DFT results

formula, space group, system, experiment, theory, remark, result
GaBPAs, R3m, -, -, PET-MAD-S 1.6 (machine-learned potential), -, formation energy -0.2 eV/atom
diindium trioxide, C2/m, "+3% biaxial strain parallel to (001), zero out-of-plane strain", unstrained In2O3 (Ia-3): electron mass = 0.3 m_e (crystalline), GGA-PBEsol, -, electron effective mass m* 0.11 m_0
C6Al2Cl10N2S4, P-1, external pressure of 2 GPa, -, r2SCAN+D3(BJ), doubtful, electron effective mass m* 1.88 m_0
CsCd4Bi3, P4/mmm, +1.2% uniaxial strain along [110], -, r²SCAN, -, N(E) within ~0.2 eV of EF 0.110 states/eV per atom; elastic strain energy 0.270 meV atom⁻¹; axial stress under uniaxial loading (tensile positive) 0.249 GPa
CdZnSe2, P3m1, -3.6% biaxial strain in the (0001) plane, -, Stillinger-Weber (force field), -, lowest ω_opt(Γ) (< 0 if imaginary) 76.32 cm⁻¹
Pt4BSi, C2/m, -, -, MACE-MPA-0 (machine-learned potential), -, lowest ω_opt(Γ) (< 0 if imaginary) -123.8 cm⁻¹
B20 CrGe, P213, +1.5% uniaxial strain along [111], -, GGA-PBEsol, -, computed energy gap 0.0 eV
cesium cadmium cobalt hydride CsCdCoH6, P312, external pressure of 12 GPa, -, HSE06, -, cell length a 4.516 Å; length of lattice vector c 5.609 Å; mass density 5.200 g/cm3; avg. NN distance rNN 1.665 Å; min. H–1NN distance 1.501 Å; maximum first-shell bond length around hydrogen 1.501 Å
Fe2Co2Cu5Au3 intermetallic, Cm, -, -, r²SCAN, -, N(E) within ~0.4 eV of EF 0.524 states/eV per atom; spin polarization near the Fermi level -49.12 %; highest spin moment of any atom 3.154 μB
cobalt hafnium zirconium sulfide Co2HfZr2S8, C2/m, -, -, OFR2, doubtful: it includes the strain energy of another functional's geometry, formation energy -1.2 eV/atom
iron gallium silicide Fe3Ga2Si4, Cmcm, -, -, SG4, -, computed energy gap 0.0 eV
In2AsP, P4/mmm, [001]–[110] shear strain: +0.75%, -, LDA, doubtful, mean Fermi velocity ⟨vF⟩ 6.674 10⁵ m/s
Li2TeI6, R-3, -, -, mBJ, -, mh* (harmonic average over directions) 1.822 m_0
magnesium iridium cobalt carbide MgIr2CoC, P4/mmm, -, -, SevenNet-l3i5 (machine-learned potential), without LO-TO splitting, ω_max(Γ) 440 cm⁻¹
InGa2Al3As6, R3, -, -, PET-MAD-S 1.6+D3(BJ) (machine-learned potential), -, compression modulus 67 GPa
Pb3Cd2Sn3S8, Cm, -, -, PET-OMAD-S (machine-learned potential), -, "Hill-averaged shear modulus GH 22.70 GPa; VRH Young's modulus 60.61 GPa; Poisson's ratio (Voigt–Reuss–Hill average) 0.335; speed of sound (longitudinal, polycrystalline) 3.757 km s⁻¹; S-wave velocity of the polycrystalline material 1.870 km s⁻¹; Debye temperature ΘD from the average sound velocity 218.6 K"
tantalum vanadium tungsten telluride TaV2WTe8, Imm2, in the unit cell of TaNb2WTe8, -, rVV10, -, net spin moment 0.2 μB/atom
CsCl-type ThBi, -, -, -, GGA-PBEsol, -, N(E) within ~0.4 eV of EF 0.982 states/eV per atom; relative energy vs. R-3m ordering -304.5 meV atom⁻¹
R-diniobium pentoxide, -, (100) in-plane biaxial strain of +1.5%, -, HSE06, -, maximum first-shell bond length around oxygen 2.157 Å
SnGe2SiSe8, P-4, +1% biaxial strain in the (100) plane, -, HSE06, -, computed energy gap 2.7 eV
Nb2Al intermetallic, I4/mmm, -, -, r²SCAN, -, average volume per atom 17 A^3/atom
Mg2HfAu2Ga2 intermetallic, R-3m, -, -, MS2, -, N(E) within ~0.2 eV of EF 0.381 states/eV per atom
scandium tantalum carbide ScTaC2, Pmmn, uniaxially strained by -3% along [100], -, r²SCAN, -, cell length a 3.107 Å; b 4.547 Å; length of lattice vector c 6.527 Å; mass density 9.001 g/cm3; avg. NN distance rNN 2.208 Å; min. Sc–1NN distance 2.277 Å
Cu2ZnSnS4, I-4, at 4 GPa, -, r²SCAN, -, electron effective mass m* 0.14 m_0
PtCuPTe2, Cmc21, -, -, LDA, -, N(E) within ~0.2 eV of EF 0.246 states/eV per atom
Ta3Ru intermetallic, Pm-3n, -, -, vdW-DF-cx, -, average volume per atom 17 A^3/atom
SrIr4P3, P4/mmm, -, -, BLYP, -, formation energy -0.6 eV/atom
Co2SiGe, Cm, uniaxially strained by +1.6% along [001], -, r²SCAN, -, cell length a 11.13 Å; b 3.666 Å; length of lattice vector c 4.908 Å; mass density 7.391 g/cm3; avg. NN distance rNN 2.340 Å; min. Si–1NN distance 2.315 Å
Mg2Zn3SSe4, R3m, (10-10) in-plane biaxial strain of -3%, -, r²SCAN, -, electron effective mass m* 0.19 m_0
BaPdMnGa intermetallic, R3m, -, -, WC, -, N(E) within ~0.2 eV of EF 0.779 states/eV per atom; mean Fermi velocity ⟨vF⟩ 2.586 10⁵ m/s; spin polarization near the Fermi level -33.54 %; highest spin moment of any atom 3.613 μB
scandium cobalt arsenide Sc2CoAs, Amm2, (010) in-plane biaxial strain of -2.4%, -, r²SCAN, -, N(E) within ~0.2 eV of EF 0.779 states/eV per atom; mean Fermi velocity ⟨vF⟩ 2.283 10⁵ m/s; elastic strain energy 12.14 meV atom⁻¹; mean biaxial stress (tension positive) -4.569 GPa
Pd3TaTeSe7, Pm, -2.4% uniaxial strain along [001], -, r2SCAN+D3(BJ), -, average volume per atom 22 A^3/atom